Simulation summary

[HSE06-D3(BJ)//r²SCAN+rVV10 with a ωB97M-V cluster correction] Si(100)-2×1 slab with the dangling bond of every dimer atom saturated by one H, reaction Si-H* + SiH3(NiPr2) → Si-NiPr2* + SiH4 (ligand's swap with surface hydrogen), slab area 1.18 nm² per cell (remark: not checked against measurements): pre-reaction adsorption energy (negative = energetically favorable) = -0.55 eV, overall reaction energy ΔE (isolated reactants → isolated products) = 0.32 eV, reaction energy from isolated reactants to adsorbed products (before desorption) = 0.05 eV, gaseous product desorption energy = 0.26 eV
[r²SCAN on PBEsol geometries] RhAl intermetallic (Pm-3m, #221), titanium atoms randomly occupying aluminum lattice sites, defect-to-lattice-site ratio 11.8:100, corresponding to 24% of the aluminum positions: g(E_F), electronic density of states per atom at the Fermi level = 0.51 states/(eV atom)
[DD-PBE0 on HSE06 geometries] AlN (aluminum nitride), Al-site Be complexed with N-site C, charge +1, spin 1/2, about Cs symmetry, nucleus: N with 1 C at 1.53 Å, 1 Be at 1.68 Å and 2 Al at 2.02 Å, 1.53 Å from the atom with the most spin (remark: this charge is never the stable one): isotropic ¹⁴N hfcc = 2.60 MHz, axial part b of the ¹⁴N hyperfine interaction (A∥ = a_iso + 2b) = 6.70 MHz, C_Q(¹⁴N) = 4.20 MHz, net spin within the atom's Voronoi cell = 0.119 electrons
[r²SCAN+rVV10] slab model of the orthorhombic Pca21 Hf0.5Zr0.5O2 (101) surface (free-standing, 8 cation layers), P along c, Hf and Zr ordered on alternate planes, Cl substituted for 1 O per 37 Å² on each face, 2 Cl per O removed (remark: not checked against measurements; it may have no barrier to the lower form; only metastable): mean bond length of Cl bound to 1 cation (at the polarization's negative face) = 2.40 Å, mean Bader charge of Cl bound to 1 cation (at the polarization's negative face) = -0.65 e, average bond length of 3-fold coordinated O at the negative polar surface = 2.09 angstrom, average Bader charge of O bonded to 3 cations at the negative polar face = -1.29 e
[transition-state theory on RPBE with r²SCAN+rVV10's prefactor] one adsorbed Ir atom on an Nb(100) substrate (remark: the same calculation in r2SCAN+rVV10 missed its lab check on barriers): site-to-site jump frequency per path along the easiest direction at 25 °C = 3.3e-19 s⁻¹, site-to-site jump frequency per path along the easiest direction at 100 °C = 5.2e-13 s⁻¹, site-to-site jump frequency per path along the easiest direction at 250 °C = 6.2e-06 s⁻¹, site-to-site jump frequency per path along the easiest direction at 400 °C = 0.051 s⁻¹
[HSE06-D3(BJ)//r²SCAN+rVV10] β-Si3N4(0001) with NH2 at 6.0 × 10¹⁴ cm⁻² and NH at 6.0 × 10¹⁴ cm⁻², reaction N-H* + N-Ta(NMe2)4* → (N)2Ta(NMe2)3* + HNMe2 (later ligand exchange; following N-H* + Ta(NMe2)5 → N-Ta(NMe2)4* + HNMe2; the grafted Ta is bonded to one NH of the surface), slab area 1.50 nm² per cell (remark: r2SCAN+rVV10 missed its lab check on barriers; may be largely strain): activation energy = 1.58 eV, reverse barrier from the adsorbed products = 0.92 eV
[hybrid DFT (HSE06)] α-quartz GeO2 (P3121, #152), Ge-site Ce: r_min(Ce–O), charge state q = -1 = 2.20 angstrom, Δr(Ce) from the lattice site, q = -1 = 0.37 angstrom
[RPBE//rev-vdW-DF2] SiHCl3* on Mo3Si(110) (Si-terminated) with 11.8 N per nm² pre-adsorbed, cell cross-section 1.35 nm^2 (remark: the same calculation in rev-vdW-DF2 missed its lab check on clean surfaces; the surface itself rearranges; the layer rearranges into a lower form than its reference; may include a further rebuilding of the surface): ΔE_ads (negative for stable adsorption) = 0.26 eV